Simulation summary

HSE06 predicts that the (0001) face of hexagonal Ag3Zn3In in #176 (9.3 Å thick) has a WF of 4.39 eV.

PET-OMAD-S (machine-learned potential) predicts that Sc2Au3Ag in P4mm has an elastic stiffness constant C44 of 61.94 GPa and a ν (Hill average) of 0.322.

r²SCAN predicts that the (11-20) face of hexagonal V4ZnAlC2 in #187 (4.3 Å thick) has a D(E) averaged from about 0.2 eV below to about 0.2 eV above E_F of 0.542 states/eV per atom.

GGA-PBEsol gives the (010) face of orthorhombic BaMgF4 (barium magnesium fluoride) in #63 (21.6 Å thick) a surface energy γ of 0.28 J m-2.

HSE06 predicts that Bi_Sn (next to 2 Ag, 6 Cu and 4 Ni) in monoclinic Ni4AgCu4Sn3 in #8 (1 out of 9) has a ΔE_sub of 0.88 eV.

r2SCAN+rVV10 gives laurionite-type HPbOI (remark: doubtful: it includes the strain energy of another functional's geometry) an E_f of -1.17 eV/atom.

LDA gives cubic NbNi4Ag in #216 a D(E) averaged from about 0.4 eV below to about 0.4 eV above E_F of 0.716 states/eV per atom, a shear modulus (VRH average) of 108.7 GPa, a Young's modulus (Voigt–Reuss–Hill average) of 283.5 GPa, an elastic stiffness constant C11 of 360.8 GPa, an elastic stiffness constant C12 of 181.5 GPa and an elastic stiffness constant C44 of 123.6 GPa.

GGA-PBEsol gives neutral V_Ta in hexagonal TaNb3C2N2 in #187 (pure-element reservoirs, 32-atom supercell) an E_form of 4.64 eV.

BEEF-vdW gives the (110) face of tetragonal Y4RuCu3 in #123 (7.2 Å thick) a WF of 3.54 eV.

GGA-PBEsol predicts that Ag_Pb in trigonal PbSn2S3 in #164 (1 out of 4) has a lattice constant a of 4.026 Å, a unit cell dimension c of 10.05 Å, a mean dopant–neighbour distance over the 6 closest atoms of 2.803 Å and a relative change in mean atomic volume of -2.889 %.

HSE06 gives the (110) surface of Nb5S2 in I4/mmm (7.1 Å film) (remark: doubtful: it includes the strain energy of another functional's geometry) a surface energy γ of 1.65 J m-2.

r²SCAN predicts that the (001) face of orthorhombic FeZn2 in #63 (10.5 Å thick) (remark: doubtful) has a spin polarization P close to the Fermi level of -42.94 %.